Computed values

According to HLE17, RhAsS (P213, No. 198) has a median energy of the optical transitions of 2.883 eV.